Computed values

At the HSE06 level, an Au atom occupying a Si lattice site in hafnium orthosilicate (I4<sub>1</sub>/amd) shows a highest stable charge of 1 e and a lowest stable charge of -3 e.
At the HSE06 level, a Si vacancy with added H near the interface of SiO2 on the polar faces of 4H-SiC (0.7 Å into the 4H-SiC from interface 1, the Si face, (0001), of 4H-SiC against SiO2) (remark: one site in one model; a broken-symmetry spin state) shows a net spin moment (charge state +1) of 0.00 μB, a length of the H atom's shortest bond, to C (charge state +1) of 1.095 Å, an intrinsic atomic orbital (IAO) charge of the H atom (charge state +1) of 0.21 e and a largest Hirshfeld spin of one atom, on C (charge state +1) of 0.49 μB.